Simulation summary

[LC-ωPBE-D3(BJ)/SMD//B3LYP-D4] the aqueous oxidation of the Si-H bond of Si-H at a corner of a ten-atom cage cut from silicon and capped with H, as on a (111) face (a cluster model of silicon) by H2SO5, 3 further explicit waters, etchant at 1 mol/L, its parts already together, one-step oxidation (remark: this method missed its lab check; B3LYP-D4 and ωB97M-V disagree, so the saddle may be misplaced): Gibbs free energy of activation ΔG‡ at 25 °C for the greatest climb from the reactants or any previously reached minimum = 150.5 kJ mol⁻¹, log10 of the per-bond transition state theory rate in s⁻¹ at 25 °C with 1 M preformed etchant complex = -13.6
[LC-ωPBE-D3(BJ)/SMD//B3LYP-D4] the aqueous cleavage of the Si-O bond of SiF3-OSn(OH)3 (a cluster model of a silicate of Sn) by HF with H3O⁺, 3 further explicit waters, etchant at 1 mol/L, its parts already together, associative path (remark: this method missed its lab check; the metal has fewer neighbors than in many solids, so may react far more easily than its film; the metal may hold too few waters; forms with a further bridge, which can be much lower, were left out): Gibbs free energy of activation ΔG‡ at 25 °C for the greatest climb from the reactants or any previously reached minimum = 35.0 kJ mol⁻¹, log10 of the per-bond transition state theory rate in s⁻¹ at 25 °C with 1 M preformed etchant complex = 6.7
[LC-ωPBE-D3(BJ)/SMD//B3LYP-D4] cleavage of the Si-C bond in Si(OH)3-C2H5 by aqueous HF2⁻, a cluster model for as-deposited and plasma-treated low-k dielectrics, 3 further explicit waters, etchant at 1 mol/L, associative path (remark: this method missed its lab check): Gibbs free energy of activation ΔG‡ at 25 °C for the greatest climb from the reactants or any previously reached minimum = 165.0 kJ mol⁻¹, per-bond log10 TST rate (rate in s⁻¹) for 1 M etchant at T = 25 °C = -16.1
[LC-ωPBE-D3(BJ)/SMD//B3LYP-D4] the aqueous cleavage of the Si-H bond of Si(OSiH3)2(SiH3)-H (a cluster model of silicon's native oxide) by HF with H3O⁺, 3 further explicit waters, etchant at 1 mol/L, its parts already together, associative path (remark: this method missed its lab check): Gibbs free energy of activation ΔG‡ at 25 °C for the greatest climb from the reactants or any previously reached minimum = 90.7 kJ mol⁻¹, log10 of the per-bond transition state theory rate in s⁻¹ at 25 °C with 1 M preformed etchant complex = -3.1